r²SCAN predicts that an ordered substitutional alloy with Zn occupying 1/16 of the Si sites in silicon (Si) (Fd-3m) (cell formula Si15Zn, SG F-43m, charge 0, tensile axis [111], other σij = 0) has a transverse strain ε⊥ orthogonal to [1-10] and the load under an applied tensile strain of 15% of -2.6 %, a transverse strain ε⊥ orthogonal to [1-10] and the load under an applied tensile strain of 17.5% of -2.7 %, a transverse strain ε⊥ orthogonal to [1-10] and the load under an applied tensile strain of 20% of -2.9 % and a transverse strain ε⊥ orthogonal to [1-10] and the load under an applied tensile strain of 22.5% of -3.0 %.